Simulation summary

| Formula | Symmetry | Case | experiment | Method | Remark | Surface energy [J m⁻²] |
|---|---|---|---|---|---|---|
| PbSiO4 | Pmn21 | (100) surface, 9.0 Å film | - | PBE | doubtful: it includes the strain energy of another functional's geometry | -0.31 |
| PbSb2O6-type CaSb2O6(11-20) surface | P-31m, No. 162 | 7.9 Å slab | - | PBE+D3 | doubtful: it includes the strain energy of another functional's geometry | 1.49 |
| Fe3Co(010) surface | Cmmm, No. 65 | 4.0 Å slab | - | EAM (force field) | - | 1.61 |
| LiTaO3 | Cmcm | (010) surface, 15.0 Å film | - | PBEsol | - | 3.14 |
| VO2(B) | - | (100) surface plane, 11.5 Å slab | - | r2SCAN | doubtful: it includes the strain energy of another functional's geometry | 0.88 |
| InGaAlN3(11-20) surface | P3m1, No. 156 | 4.9 Å slab | - | PET-OMAD-S+D3(BJ) (machine-learned potential) | - | 2.10 |
| MgHf2O5 | Cmcm | (001) surface, 15.5 Å film | - | SevenNet-l3i5 (machine-learned potential) | - | 1.58 |
| Ti2NbAl3(10-10) surface | P-3m1, No. 164 | 7.8 Å slab | - | PBE | doubtful: it includes the strain energy of another functional's geometry | 1.85 |
| SiGe2N4 | P21/m | (010) surface, 7.6 Å film | - | BLYP | doubtful: it includes the strain energy of another functional's geometry | 1.93 |
| GeSiO4(010) surface | Pc, No. 7 | 14.1 Å slab | - | PET-MAD-S 1.6 (machine-learned potential) | - | 1.65 |
| Li4CaMgSi2(11-20) surface | R3m, No. 160 | 4.5 Å slab | - | PET-OMat-S (machine-learned potential) | - | 0.60 |
| In2PAs(11-20) surface | P3m1, No. 156 | 8.4 Å slab | - | optB88-vdW | - | 0.59 |
| Fe2CoCu | Pmmm | (110) surface, 4.0 Å film | - | EAM (force field) | - | 1.50 |
| HfTiO4(001) surface | C2/m, No. 12 | 6.5 Å slab | - | PBE | - | 1.06 |
| CoNiSi4 | P4/nmm | (100) surface, 7.5 Å film | - | PET-OMat-S (machine-learned potential) | - | 1.46 |
| BeZnO2(110) surface | I-42d, No. 122 | 6.0 Å slab | - | CHGNet 0.3.0 (machine-learned potential) | - | 0.81 |
| VCoCu(100) surface | I4mm, No. 107 | 6.0 Å slab | - | MACE-MPA-0 (machine-learned potential) | - | 2.20 |
| Cd2SeTe(11-20) surface | R3m, No. 160 | 8.9 Å slab | - | revTPSS | doubtful: it includes the strain energy of another functional's geometry | 0.20 |
| IrSi2(111) surface | Fm-3m, No. 225 | 13.1 Å slab | - | LDA | doubtful: it includes the strain energy of another functional's geometry | 1.31 |
| TiO2(010) surface | Pnma, No. 62 | 9.4 Å slab | TiO2 (rutile, P42/mnm): mean surface energy 2.2 J/m² (anhydrous surface) | PBE | - | 0.48 |
| Al2Cu(110) surface | Pmmm, No. 47 | 8.7 Å slab | - | EAM (force field) | - | 1.16 |
| B2 FeRh(110) surface | - | 6.4 Å slab | - | PBE | - | 1.92 |
| NiCuAl3(11-20) surface | P3m1, No. 156 | 4.1 Å slab | - | PBEsol | - | 1.58 |
| KCu3S2(100) surface | C2/m, No. 12 | 13.2 Å slab | - | PBE+D3 | doubtful: it includes the strain energy of another functional's geometry | 0.78 |